Computed values

When the band of the bend of CH bonded to two C and Hf (mixed with the C-C stretch of CH bonded to two C and Hf; the 2nd highest in wavenumber of 5 such; 2 modes per cell) at the reacting site before the step O-Hf(C5H5)(OH)2* + H2O → O-Hf(OH)3* + CpH (earlier: HfCp(NMe2)3 binds at O-H and loses NMe2 as HNMe2, then H2O replaces the grafted group's NMe2 with OH, releasing HNMe2 (twice)) on low-cristobalite SiO2(101) (single-silanol coverage: 4.9 nm⁻²) (1.6 nm² surface cell) is calculated with r2SCAN+rVV10 (remark: not checked against measurements), the IR intensity per cell with the field normal to the surface is 6.5 km/mol.